DFT results

Formula; Symmetry; Theory; Result
monoclinic TaSb3O8; Pc; HSE06; maximum directional lattice thermal conductivity κ_lat at room temperature (BTE with HSE06 force constants) 4.11 W/m-K
CaCuV2O7; P2/c; r2SCAN+U; "computed Kane energy at the minimum direct band gap 0.02 eV; computed energy of the absorption threshold above the fundamental gap 0.11 eV; Δn(589 nm) 0.341; index of refraction n for 589 nm light 2.29"